1. monoclinic Ga₂O₃, Os on the Ga site (Os_Ga), charge +1, spin 1, on the Ga site with 6 O at a mean 2.00 Å, about Cs symmetry, nucleus: Ga with 6 O at 1.91 to 2.16 Å, 3.14 Å from the atom with the most spin, mean of 2 alike: HSE06 (remark: the isotropic part lacks core polarization) principal value of A(⁶⁹Ga) closest to zero 39.4 MHz, intermediate-magnitude principal value of the ⁶⁹Ga hyperfine tensor 39.4 MHz, principal value of A(⁶⁹Ga) with the greatest magnitude 43.8 MHz
2. wurtzite GaN in P63mc, B on Ga's site next to Mn on Ga's site, charge 0, spin 2, about C1 symmetry, nucleus: Ga with 4 N at 1.95 to 1.96 Å, 3.18 Å from the atom with the most spin: HSE06 (remark: the isotropic part lacks core polarization) principal value of A(⁶⁹Ga) closest to zero 11.9 MHz, intermediate-magnitude principal value of the ⁶⁹Ga hyperfine tensor 12.6 MHz, principal value of A(⁶⁹Ga) with the greatest magnitude 14.4 MHz
3. θ-Al2O3 in C2/m, Ga on Al's site next to interstitial H, charge 0, spin 1/2, on the Al site with 4 O at a mean 1.77 Å, about C1 symmetry, nucleus: Ga with 4 O at 1.83 to 1.89 Å and 1 H at 1.97 Å, part of the defect, 1.97 Å from the atom with the most spin: HSE06 (remark: this charge is never the stable one; the isotropic part lacks core polarization) principal value of A(⁶⁹Ga) closest to zero 5.58 MHz, intermediate-magnitude principal value of the ⁶⁹Ga hyperfine tensor 7.97 MHz, principal value of A(⁶⁹Ga) with the greatest magnitude 68.0 MHz
4. AsGa, H–Mg defect pair (Hᵢ–Mg_Ga), charge -1, spin 1/2, about Cs symmetry, nucleus: Ga with 4 As at 2.46 to 2.57 Å, 4.21 Å from the atom with the most spin: HSE06 (remark: this charge is never the stable one; not fully relaxed; the isotropic part lacks core polarization) principal value of A(⁶⁹Ga) closest to zero 1351 MHz, intermediate-magnitude principal value of the ⁶⁹Ga hyperfine tensor 1357 MHz, principal value of A(⁶⁹Ga) with the greatest magnitude 1483 MHz